Calculated properties

| crystal | symmetry | functional | mean atomic volume [A^3/atom] |
|---|---|---|---|
| LiAg2Si | Fm-3m | rev-vdW-DF2 | 15.4 |